| crystal | space group | functional | result |
|---|---|---|---|
| monoclinic Th2Ce3O9 | Cm, monoclinic | HSE | calculated minimum vertical gap between the valence and conduction bands 0.26 eV |
| orthorhombic CrMnCuSe4 | Imma, orthorhombic | r²SCAN | bulk modulus 76 GPa |
| Ru3PtGa4 | Pmmm | r²SCAN | optical reflectivity R at 450 nm 45 %; optical reflectivity R at 550 nm 46 %; optical reflectivity R at 633 nm 42 %; optical reflectivity R at 650 nm 41 % |
| tetragonal Am2BaFr2O7 | I4/mmm, tetragonal | r²SCAN | formation energy from the elements -2.5 eV/atom |
| tetragonal SnInSe | I4/mmm, tetragonal | r2SCAN+rVV10 | average Bader volume of In 21.4 Å3; average Bader volume of Sn 26.8 Å3; average Bader volume of Se 29.5 Å3 |
| Y2CBi | P63/mmc | r²SCAN | mean atomic volume 23 Å³/atom |
| tetragonal IrRu2YB | P4/mmm, tetragonal | r²SCAN | wavelength of the reflectance dip 630 nm; reflectance at the local minimum of the reflection spectrum 39 % |
| monoclinic CdSmB5O10 | P2_1/c, monoclinic | r²SCAN | number of electrons in occupied 5d states per Sm atom 1.1; DOS-weighted average of E − E_VBM over occupied Sm 5d states -2.93 eV; number of electrons in occupied 4d states per Cd atom 9.9; DOS-weighted average of E − E_VBM over occupied Cd 4d states -5.89 eV; number of electrons in occupied 2p states per B atom 1.1; DOS-weighted average of E − E_VBM over occupied B 2p states -5.23 eV |
| orthorhombic PtRh2Sb | Immm, orthorhombic | r²SCAN | D(E_F) with spin-orbit interaction 1.10 per eV per atom |
| tetragonal Ga2Rh2Ba | I4/mmm, tetragonal | r²SCAN | zz component of the Ba electric-field-gradient tensor in its principal axis system -15.2 ×10²¹ V/m²; η of the EFG at Ba 0.00; size of the Ba NMR quadrupolar coupling C_Q 86.6 MHz; highest ν_NQR(Ba) 43.3 MHz; zz component of the Rh electric-field-gradient tensor in its principal axis system 6.38 ×10²¹ V/m²; η of the EFG at Rh 0.00 |
| monoclinic Sc2Te3 | P2_1/m, monoclinic | r2SCAN+rVV10 | B/G 1.65; longitudinal wave velocity 3.64 km s⁻¹; shear wave velocity 2.10 km s⁻¹; mean sound speed 2.34 km s⁻¹; Debye temperature 224 K; lower limit of lattice thermal conductivity 0.45 W/m-K |
| Sc6Ni5Sn | Cmmm | r²SCAN | average Bader volume of Sc 11.2 Å3; average Bader volume of Ni 21.3 Å3; average Bader volume of Sn 27.4 Å3 |